[HSE06 at r2SCAN's lattice] alpha-quartz SiO₂, defect pair of a C-for-Si substitution and a B-for-Si substitution, charge 0, C1 symmetry, local vibrational mode: the highest of 6, mainly a stretch of O-C (remark: its lab check passed, but had no case like this): harmonic wavenumber = 1842 cm-1
[r²SCAN] a-InGaZnO₄ (low density, 5.53 g/cc), 19 O atoms (those within 4 Å of the defect) at an O vacancy holding one H (charge -1; as H on metal; the missing O was bonded to 4 In; nearest metals In at 1.9 Å, In at 2.0 Å, In at 2.5 Å, In at 2.7 Å and Ga at 3.6 Å) (remark: not checked against measurements; a learned potential made the glass; metals trap two of the electrons, and in HSE06 such forms are almost never as stable as charge +1; includes a lasting rearrangement of the glass; without the cell's charged background, about 0.2 eV higher per unit of positive charge): mean initial-state O 1s binding-energy shift (relative to the same atoms without the defect) = -0.16 eV